{"compound": "Nb2O5", "space_group": "Ama2", "method": "PBEsol", "E_f [eV/atom]": -2.58, "observed": "Nb2O5 (phase not stated): formation enthalpy = -462.96 kcal/mol (298 K)"}
{"compound": "InCu4Sn", "space_group": "F-43m", "method": "TPSS", "density of electronic states g(E) within roughly 0.2 eV on either side of the Fermi level [states/eV per atom]": 0.236}
{"compound": "BaIn2", "space_group": "Imma", "method": "HSE06", "remark": "doubtful: it includes the strain energy of another functional's geometry", "E_f [eV/atom]": -0.59}
{"compound": "orthorhombic SiS2", "space_group": "Ibam", "method": "r2SCAN+D4", "E_f [eV/atom]": -0.81, "observed": "formation enthalpy = -250.6 kJ/mol (298 K)"}
{"compound": "Ca2PtSe", "space_group": "R-3m", "method": "mBJ", "CBM effective mass [m_e]": 0.25}
{"compound": "CdHgSTe", "space_group": "Pmm2", "system": "+0.8% biaxial strain in the (001) plane", "method": "r²SCAN", "remark": "doubtful: the gap is so narrow that the bands may be crossed or inverted", "theoretical minimum direct band gap [eV]": 0.099}
{"compound": "ZnGaAsS", "space_group": "R3m", "method": "PBEsol", "theoretical energy gap [eV]": 0.89}
{"compound": "AgPN2", "space_group": "I-42d", "system": "at 8 GPa", "method": "MS0", "average volume per atom [Å^3/atom]": 10.6}
{"compound": "Ag2HgGeSe4", "space_group": "I-4", "method": "r²SCAN", "E_f [eV/atom]": -0.26}
{"compound": "Sc5GaN6", "space_group": "P2/m", "method": "PBEsol", "Debye temperature Θ_D from the average sound velocity [K]": 811.5}
{"compound": "GaBiS2", "space_group": "P2/c", "method": "OFR2", "density of electronic states g(E) within roughly 0.2 eV on either side of the Fermi level [states/eV per atom]": 0.116}
{"compound": "Y3Sc2InN6", "space_group": "P2/m", "method": "PET-MAD-S 1.6 (machine-learned potential)", "compression modulus [GPa]": 164}
{"compound": "Hf2ZrS2Se2Te2", "space_group": "C2/m", "method": "r2SCAN+D3(BJ)-ATM", "density of electronic states g(E) within roughly 0.4 eV on either side of the Fermi level [states/eV per atom]": 0.138, "alloy formation enthalpy from the C2/m parent compounds Hf3S2Se2Te2 and Zr3S2Se2Te2 [meV/atom]": -7.340}
{"compound": "Sc2SeP", "space_group": "R-3m", "method": "HSE06", "compression modulus [GPa]": 95}
{"compound": "MgWRh2", "space_group": "P4/mmm", "system": "+3% biaxial strain in the (100) plane", "method": "PBEsol", "softest optical mode frequency at q = 0 (negative if unstable) [1/cm]": 123.9}
{"compound": "In2PtAg", "space_group": "P4/mmm", "method": "r2SCAN-L", "density of electronic states g(E) within roughly 0.2 eV on either side of the Fermi level [states/eV per atom]": 0.305}